Computed values

formula  method  surface energy γ [J m⁻²]  potential at the clearing threshold [eV]  margin to a phase boundary [eV]  segregation energy (E_segr) [eV]
Bi in Si(001) under −2% strain exposed to Br at Δμ_Br = −0.42 eV  r2SCAN  0.778  -1.04  0.60  -2.42